Simulation summary

When C8H6F3NO (P-1) is calculated with r2SCAN+rVV10 shifted to the HSE06 gap, the refractive index n for 589 nm light polarised at 44° to the c axis is 1.49, the refractive index n at 31° from [100] (λ = 589 nm) is 1.87 and the refractive index n at 32° from [010] (λ = 589 nm) is 1.90.
We ran r2SCAN shifted to the HSE06 gap on BaSb(PO4)2 (P-3) and found that its ordinary-ray index of refraction at a wavelength of 589 nm is 1.83 and its real part of the refractive index for E ∥ c at 589 nm is 1.89.